DFT results

Formula & Symmetry & System & Functional & Remark & Isotropic hyperfine parameter a(⁶⁹Ga) [MHz] & ⁶⁹Ga anisotropic hyperfine parameter b (A∥ = a + 2b) [MHz] \\
\hline
wurtzite GaN & P63mc & Mn on Ga's site next to interstitial F, charge -1, spin 2, about Cs symmetry, nucleus: Ga with 4 N at 1.89 to 1.96 Å, 3.23 Å from the atom with the most spin, mean of 2 alike & HSE06 & the isotropic part lacks core polarization & 8.84 & 0.73 \\